Simulation summary

Compound  Symmetry  System  Functional  Distance between Na and its nearest neighbor O in the +1 charge state [Å]  Na off-site displacement, q = +1 [Å]  Distance between Na and its nearest neighbor O in the 0 charge state [Å]  Na off-site displacement, q = 0 [Å]  Distance between Na and its nearest neighbor O in the -2 charge state [Å]  Na off-site displacement, q = -2 [Å]
HfZrO4  Cmmm  Na on Zr's site  DD-RSH-CAM  2.13  0.16  2.09  0.36  2.24  0.08